DFT results

## Rh(MeCp)(chd) adsorbed on Rh(211), chd: 1,3-cyclohexadiene
rev-vdW-DF2 results
shortest Rh(adsorbate)–Rh(surface) bond length: 2.70 Å
shortest C–Rh bond length between adsorbate and surface: 2.04 Å
longest C-C bond length in the adsorbate: 1.54 Å
length of the longest Rh-C bond within the adsorbed species: 2.32 Å